Computed values

ordered Na₀.₅Li₁.₅Se (P-4m2, tetragonal)
functional: DFT (LDA)
shear modulus (Hill average): 19.73 GPa
Young's modulus (Hill average): 49.95 GPa
elastic constant C11: 64.54 GPa
elastic constant C12: 20.89 GPa
elastic constant C13: 20.84 GPa

AsPdSc (F-43m, cubic)
functional: mBEEF
hole mass (harmonic mean over directions): 0.181 m_e

K₃SeTaTe₃ (R3m, rhombohedral), +2.4% [1-100] uniaxial strain
functional: DFT (r2SCAN)
volume: 38.0 Å³ per atom

SrMgZnGa2 (I-4m2), -0.75% biaxial strain in the (110) plane
functional: DFT-PBEsol
remark: without LO-TO splitting
highest zone-center phonon: 253 cm⁻¹